Calculated properties

PET-OMat-S (machine-learned potential) predicts that La8P4Se2S [C2/m, No. 12] has a formation energy of -1.7 eV atom⁻¹.

SevenNet-0 (machine-learned potential) gives MgFe4Sn6 [I-42m, No. 121] a formation energy of -0.1 eV atom⁻¹.